Calculated properties

We ran PBEsol + Landauer transport on the Σ49 (9-14)[11-2] symmetric tilt grain boundary in fcc Ir (remark: the same calculation in r2SCAN missed its lab check) and found that its specific resistance is 0.613 fΩ m², its mean electron reflection probability is 55.8 % and its Landauer conductance per area is 0.9101 ×10¹⁵ S/m².